Calculated properties

Within r²SCAN, orthorhombic titanium tungsten germanide (TiWGe) (space group Pnma, No. 62) is found to have a mean Bader charge on titanium atoms of 1.32 e, a mean Bader charge on tungsten atoms of -0.15 e and a mean Bader charge on germanium atoms of -1.17 e.

Within r²SCAN, tetragonal titanium iron antimonide (Ti10FeSb5) (space group I422, No. 97) is found to have a mean Bader charge on titanium atoms of 0.97 e, a mean Bader charge on iron atoms of -1.29 e and a mean Bader charge on antimony atoms of -1.69 e.

Within r²SCAN, orthorhombic ordered Mg2.5Zn0.5N2 (space group Pmmn, No. 59) is found to have a mean Bader charge on magnesium atoms of 1.66 e, a mean Bader charge on zinc atoms of 0.90 e and a mean Bader charge on nitrogen atoms of -2.30 e.

trigonal cesium silver aluminum bromide (CsAgAl2Br8) (space group P-3, No. 147) was studied in r2SCAN+rVV10, where its mean Bader charge on cesium atoms equals 0.87 e, its mean Bader charge on silver atoms equals 0.56 e, its mean Bader charge on aluminum atoms equals 2.36 e and its mean Bader charge on bromine atoms equals -0.77 e.